an O vacancy near the interface of amorphous SiO2 on amorphous InGaZnO4 (model 2), 1.8 Å into the amorphous SiO2 from interface 2, at a site bonded to 1 In + 1 Si by HSE06 (remark: one site in one model; a metastable level; this method missed its lab check) -> transition level above valence band of amorphous InGaZnO4 (+1/0) 2.20 eV, transition level below conduction band of amorphous InGaZnO4 (+1/0) 0.42 eV, transition level above valence band of amorphous SiO2 (+1/0) 3.03 eV, transition level below conduction band of amorphous SiO2 (+1/0) 4.45 eV
an O vacancy with added 2 H near the interface of amorphous Al2O3 on amorphous InGaZnO4, 2.0 Å into the amorphous Al2O3 from interface 1 by r2SCAN (remark: one site in one model; one charge is only metastable; the passivant doesn't stay bonded at the defect; includes a wider rearrangement of the stack; an unsure charge correction; its depth differs with its charge; the same calculation in HSE06 missed its lab check) -> transition level above valence band of amorphous InGaZnO4 (+4/+2) 1.69 eV